DFT results

gaseous GaCl3(PH3), name: trichloro(phosphine)gallium by ωB97M-V//ωB97X-D3(BJ) → Ga 4s share of the extra electron's orbital in the fragmented anion 36 %, Cl 3p share of the extra electron's orbital in the fragmented anion 34 %, Ga 4p share of the extra electron's orbital in the fragmented anion 23 %, share of the extra electron's orbital in the fragmented anion that lies outside the free atoms' occupied shells 6 %, root-mean-square radius of the extra electron's orbital in the fragmented anion 2.0 Å
gaseous GaF3(NHMe2), name: (dimethylamine)trifluorogallium by ωB97M-V//ωB97X-D3(BJ) → Ga 4s share of the extra electron's orbital in the fragmented anion 45 %, Ga 4p share of the extra electron's orbital in the fragmented anion 24 %, F 2p share of the extra electron's orbital in the fragmented anion 23 %, share of the extra electron's orbital in the fragmented anion that lies outside the free atoms' occupied shells 6 %, root-mean-square radius of the extra electron's orbital in the fragmented anion 1.7 Å
gaseous GaF3(OMe2), name: (dimethyl ether)trifluorogallium by ωB97M-V//ωB97X-D3(BJ) → Ga 4s share of the extra electron's orbital in the fragmented anion 45 %, Ga 4p share of the extra electron's orbital in the fragmented anion 25 %, F 2p share of the extra electron's orbital in the fragmented anion 23 %, share of the extra electron's orbital in the fragmented anion that lies outside the free atoms' occupied shells 6 %, root-mean-square radius of the extra electron's orbital in the fragmented anion 1.7 Å